ωB97M-V//ωB97X-D3(BJ) run on gaseous H2O2, name: hydrogen peroxide (remark: not checked against measurements) finished: adiabatic electron affinity (rearranged anion) = 1.14 eV, anion vertical detachment energy (after anion rearrangement) = 3.05 eV
r2SCAN-D4//ωB97X-D3(BJ) run on gaseous IrCl3(NH2), name: amidotrichloroiridium (remark: not checked against measurements; a ground state's spin is unsure) finished: adiabatic electron affinity Eea = 3.52 eV, VDE (anion) = 3.58 eV